Calculated properties

crystal  space group  system  method  remark  result
HfO₂ with the monoclinic P21/c structure and dual cation substitution by Al (3.12%) and Nb (3.12%)  -  zero external stress, random alloy modelled by one Hf₃₀AlNbO₆₄ SQS  r²SCAN+rVV10  -  Q_Bader(Al), mean 2.60 e; Q_Bader(Hf), mean 2.72 e; Q_Bader(Nb), mean 2.88 e; Q_Bader(O), mean -1.36 e
Cl on the Si site at the (011) twin boundary in MnP-type NiSi  -  solute concentration per unit boundary area: 3.01 nm⁻²  LAK + Landauer transport  the same calculation in r2SCAN missed its lab check on pure metals' clean boundaries; may not be converged  ΔγGB (specific resistance change from the clean GB) 0.31 fΩ m²; area-normalized resistance 2.20 fΩ m²; mean electron reflection probability 55.2 %; Landauer conductance per unit cross-sectional area 0.2509 ×10¹⁵ S/m²
solid Ga2(NEt2)2(tBu)Cl3  -  P21/c phase, molecular solid, 4 formula units in each primitive cell  r²SCAN+rVV10//rev-vdW-DF2  the same calculation in rev-vdW-DF2 missed its lab check on differences between like compounds  magnitude of the static lattice energy (vibrations neglected) 132.7 kJ/mol; subl. enthalpy (298 K, ΔE_static − 2RT approximation) 127.8 kJ/mol
indium antimonide (InSb)  No. 216  CTB on (111), periodic rotation twins 34 Å apart, stretched equally by 2% along both in-plane directions  TASK on r²SCAN geometries  not checked against measurements  calculated reference band gap, defect-free bulk 0.222 eV
interstitial H near the interface of SiO2 on Si(110)  -  0.0 Å into the Si from interface 2, bonded to 1 O at charge +1, bonded to 1 Si at charge -1, Fermi level at the VBM of Si, against H2 molecules  HISS  one site in one model; not checked against measurements  defect formation energy E_f for q = 0 1.51 eV; defect formation energy E_f for q = -1 2.35 eV
hydrogen interstitial in low-density a-InGaZnO₄ with a density of 4.75 g cm⁻³  -  mean over 7 sites with 1 In around the site, Fermi level at the conduction band minimum, against ½H2  DFT-HSE06  a learned potential made the glass; not checked against measurements  formation energy in charge state -1 (hydride configurations only for charge -1) 0.51 eV
gas-phase reaction Ni(acac)2 + NH3 → Ni(NH2)(acac) + Hacac  -  acac: acetylacetonato  PBE0-D3(BJ)  not checked against measurements; a ground state's spin is unsure  reaction enthalpy at 298 K 116.0 kJ/mol; reaction entropy at 298 K and 1 bar 84 J/(mol K)
gaseous Sn(SiH3)  -  name: (silyl)tin  ωB97M-V//ωB97X-D3(BJ)  -  spin degeneracy of the electronic ground state 2
formation of [MoF₆]³⁻ and H₂O from [MoF₅(H₂O)]²⁻ and F⁻ in aqueous solution  -  -  LC-ωPBE-D3(BJ)/SMD//B3LYP-D4 with no outer waters  the same calculation in ωB97M-V/SMD missed its lab check; the method's mean absolute error on like measurements is 8.8 log units  binding constant expressed as log10 K at 25 °C 7.5
cubic boron arsenide  No. 216  Ni interstitial, charge state q = 0  HSE06 (partly with r²SCAN force constants) + T-matrix and Boltzmann transport  the same calculation in r2SCAN missed its lab check  defect concentration at which κ_latt(300 K) is 10% below its defect-free value 1.2e+18 cm⁻³; defect concentration at which κ_latt(300 K) is 50% below its defect-free value 1.2e+19 cm⁻³
the reaction SiH2F* → SiHF* + H* on Mo(321)  -  -  harmonic transition-state theory on RPBE//rev-vdW-DF2  -  log10(kf/s⁻¹) at 200 °C 13.0; log10(kf/s⁻¹) at 300 °C 13.1; log10(kf/s⁻¹) at 400 °C 13.1; log₁₀(k_−1/s⁻¹), reverse step, per site with θ = 1 for each reacting adsorbate, T = 300 °C 9.0
clean Ru(0001) surface  -  H2 adsorbed on a full inhibitor layer of ethanethiol (bound by EtSH → C2H5S* + ½ H2; 6.3 per nm²), in-plane cell area 1.57 nm²  RPBE//r²SCAN+rVV10  r2SCAN+rVV10 missed its lab check on layers' densities and losses  non-dissociative adsorption energy (negative if bound) 0.03 eV
HfO₂ (amorphous)  -  one Ne atom, most stable location in one simulation box, center-to-nearest-atom distance in undisturbed glass: 2.07 Å, shortest contact: Ne···O 2.30 Å  r²SCAN+rVV10  not checked against measurements; a learned potential made the glass  ΔE_sol (free gas → dissolved state, negative if exothermic) 0.66 eV; zero-point vibrational energy (ZPVE) correction to the solution energy 0.04 eV
the gas-phase ion-pair formation e⁻ + As(vinyl)3 → As(vinyl)2⁺ + C2H3⁻ + e⁻  -  -  r²SCAN-D4//ωB97X-D3(BJ)  not checked against measurements  minimum energy thermochemically required for the reaction at 0 K 9.56 eV
bare W(110)  -  tetrakis(dimethylamido)hafnium adsorbed on a full inhibitor layer of 1-hexyne (bound by BuCCH → C6H9* + ½ H2; 5.4 per nm²), less one molecule per cell,, 1.48 nm² cell  optB88-vdW//r²SCAN+rVV10  not checked against measurements  non-dissociative adsorption energy (negative if bound) -0.76 eV
interstitial O at the (131) twin boundary in C54 TiSi₂  -  1 solute atom per 0.73 nm², axes chosen with a < b < c  RPBE  not checked against measurements  minimum segregation energy over all sites, referenced to an interstitial site in bulk TiSi₂ (negative = attractive) -1.07 eV